Ti4CN3 (space group P4/mmm), under uniaxial strain of +2% in the [001] direction, other dimensions fixed by PET-OMAD-S (machine-learned potential) → strain energy 6.143 meV per atom, σ (uniaxial, tension positive) 9.907 GPa
TaRuIrCo (space group Pmmm), -0.8% uniaxial strain along [100] by PET-OMat-S (machine-learned potential) → strain energy 0.571 meV per atom, σ (uniaxial, tension positive) -1.634 GPa
ordered Hf0.25Zr0.75O2 (space group P-4m2), +3% biaxial strain parallel to (001), zero out-of-plane strain by PET-OMat-S (machine-learned potential) → strain energy 33.74 meV per atom, average of the two in-plane principal stresses (tension taken as positive) 14.61 GPa
SrNbSbS6 (space group P312), -1.5% strain applied along the [0001] axis by MACE-MPA-0 (machine-learned potential) → strain energy 0.546 meV per atom, σ (uniaxial, tension positive) -0.453 GPa
GeSi2O6 (space group C2), +0.8% strain applied along the [001] axis by MACE-MPA-0 (machine-learned potential) → strain energy 0.254 meV per atom, σ (uniaxial, tension positive) 0.745 GPa
LiNbO3 (space group C2/m), -2.25% biaxial strain in the (010) plane by CHGNet 0.3.0+D3(BJ) (machine-learned potential) → strain energy 2.723 meV per atom, average of the two in-plane principal stresses (tension taken as positive) -1.552 GPa
ordered In0.5Ga0.5As0.5Sb0.5 (space group Pmm2), -2.25% strain applied along the [010] axis by BLYP → strain energy 3.519 meV per atom, σ (uniaxial, tension positive) -1.573 GPa
GaN, +4.5% shear deformation between [1-100] and [0001] by GFN1-xTB (tight binding) → strain energy 3.454 meV per atom, τ_shear 1.893 GPa
Sb2Te3, two-dimensional structure, isotropic in-plane strain of +1.5% by PET-MAD-S 1.6+D3(BJ) (machine-learned potential) → strain energy 2.954 meV per atom, average in-plane stress σ2D (+ tensile, − compressive) 1.014 N/m
CsKTeCl6 (space group F-43m), -2% strain applied along the [110] axis by PET-MAD-S 1.6 (machine-learned potential) → strain energy 0.845 meV per atom, σ (uniaxial, tension positive) -0.458 GPa
ordered Mo0.875W0.125 (space group Im-3m), -3% strain applied along the [001] axis by MACE-MPA-0 (machine-learned potential) → strain energy 18.56 meV per atom, σ (uniaxial, tension positive) -12.37 GPa
ordered GeS0.25Se0.5Te0.25 (space group Pm), under uniaxial strain of -2.25% in the [010] direction, other dimensions fixed by rev-vdW-DF2 → strain energy 3.594 meV per atom, σ (uniaxial, tension positive) -2.059 GPa
YSc4GaN6 (space group Cmmm), -1.6% biaxial strain parallel to (010) by DFT-PBEsol → strain energy 7.983 meV per atom, average of the two in-plane principal stresses (tension taken as positive) -7.218 GPa
Hf2CN (space group Pm), +1.2% shear deformation between [001] and [100] by CHGNet 0.3.0 (machine-learned potential) → strain energy 0.371 meV per atom, τ_shear 0.840 GPa
CoAuSi4 (space group R-3m), +0.8% biaxial strain parallel to (10-10) by PET-OMAD-S (machine-learned potential) → strain energy 1.053 meV per atom, average of the two in-plane principal stresses (tension taken as positive) 1.482 GPa
BaTiO3 (space group Amm2), -0.75% biaxial strain parallel to (010) by rigid-ion Morse (force field) (remark: doubtful) → strain energy 1.602 meV per atom, average of the two in-plane principal stresses (tension taken as positive) -2.697 GPa
ScInO3 (space group R32), +2% biaxial strain parallel to (0001), zero out-of-plane strain by DFT-PBE → strain energy 11.87 meV per atom, average of the two in-plane principal stresses (tension taken as positive) 7.535 GPa
ordered InGa0.5Al0.5O3 (space group Cm), -3.6% biaxial strain parallel to (100), zero out-of-plane strain by SevenNet-l3i5 (machine-learned potential) → strain energy 31.09 meV per atom, average of the two in-plane principal stresses (tension taken as positive) -12.03 GPa
CuPt-type In0.5Ga0.5As, -2% biaxial strain parallel to (0001) by MACE-MPA-0 (machine-learned potential) → strain energy 7.550 meV per atom, average of the two in-plane principal stresses (tension taken as positive) -2.322 GPa
MnFe2Co (space group C2/m), -3.6% strain applied along the [100] axis by MEAM (force field) → strain energy 10.91 meV per atom, σ (uniaxial, tension positive) -7.848 GPa
CoCu2 (space group I4/mmm), +1% biaxial strain in the (110) plane by MEAM (force field) → strain energy 1.462 meV per atom, average of the two in-plane principal stresses (tension taken as positive) 1.916 GPa
CuPt-ordered In0.5Ga0.5Sb (space group R3m), under uniaxial strain of +2% in the [11-20] direction, other dimensions fixed by PBE+D3 (remark: doubtful: it includes the strain energy of another functional's geometry) → strain energy -3.955 meV per atom
TiSnS4 (space group P3m1), -0.75% strain applied along the [11-20] axis by PBE+D3(BJ) → strain energy 0.520 meV per atom, σ (uniaxial, tension positive) -0.980 GPa
VReSe2S2, two-dimensional structure, uniaxial ΔL/L0 = -1% along the in-plane direction orthogonal to a shortest lattice vector by PET-OMAD-S+D3(BJ) (machine-learned potential) → strain energy 0.778 meV per atom, 2D uniaxial stress σ (positive in tension) -0.953 N/m
Cs2SnBr3I3 (space group Fmm2), +2.4% biaxial strain parallel to (100) by DFT-PBE → strain energy 1.448 meV per atom, average of the two in-plane principal stresses (tension taken as positive) 0.207 GPa
ScInAl4N6 (space group Cm), +3% biaxial strain parallel to (001), zero out-of-plane strain by CHGNet 0.3.0+D3(BJ) (machine-learned potential) → strain energy 23.66 meV per atom, average of the two in-plane principal stresses (tension taken as positive) 10.14 GPa
AlN (space group F-43m), -2% strain applied along the [001] axis by DFT-r2SCAN → strain energy 2.444 meV per atom, σ (uniaxial, tension positive) -3.632 GPa
FePt3 (space group P4/mmm), +0.75% biaxial strain parallel to (001) by MEAM (force field) → strain energy 1.104 meV per atom, average of the two in-plane principal stresses (tension taken as positive) 1.612 GPa
4H-ZnS (space group P63mc), +1.5% biaxial strain in the (0001) plane, other dimensions held by Stillinger-Weber (force field) → strain energy 4.252 meV per atom, average of the two in-plane principal stresses (tension taken as positive) 2.233 GPa
Na3OI (space group Pm-3m), -1.2% biaxial strain parallel to (001) by RPBE → strain energy 1.116 meV per atom, average of the two in-plane principal stresses (tension taken as positive) -0.644 GPa
Ni3Au (space group R-3m), +1.5% shear strain between [1-100] and [11-20] by SevenNet-l3i5 (machine-learned potential) → strain energy 0.549 meV per atom, τ_shear 0.892 GPa
Ga2AlAs3 (space group I-4m2), +3% biaxial strain parallel to (001) by PET-MAD-S 1.6 (machine-learned potential) → strain energy 12.95 meV per atom, average of the two in-plane principal stresses (tension taken as positive) 2.975 GPa